DFT results

At the r²SCAN level, trigonal yttrium fluoride (No. 165) shows a net spin moment of 0.00 μB per atom. At the r2SCAN+rVV10 level, tetragonal AgCu2Pd4H3 (No. 107) shows a density of 10.23 g/cc, a formation energy ΔEcp relative to the most competing phases of 37 meV atom⁻¹, a crystal binding energy relative to isolated atoms of 3.69 eV per atom and a DOS(EF) of 0.21 per eV per atom. According to r2SCAN+U, a (130)-oriented surface of orthorhombic VTiPb2O6 (No. 46) has a surface energy σ of 0.77 J/m2. At the r²SCAN level, monoclinic Pd12O6BrCl11 (No. 5) shows a density of 5.08 g/cc, a formation energy ΔEcp relative to the most competing phases of 27 meV atom⁻¹ and a crystal binding energy relative to isolated atoms of 3.33 eV per atom. According to r2SCAN+rVV10, In4Te2S (R-3m) has a ΔHf of -0.38 eV per atom. At the HSE level, cubic RhBiSe (No. 198) shows a calculated band gap of 0.71 eV. At the r²SCAN level, ScGaSi (Cmcm) (spin-orbit: if heavy) shows a r2SCAN square-wire resistivity ρ (w = 8 nm, T = 300 K, any SOC correction included) of 20.4 μΩ·cm. At the r²SCAN level, hexagonal AlCu3Li2 (No. 194) shows a mean atomic volume of 13.9 Å^3/atom.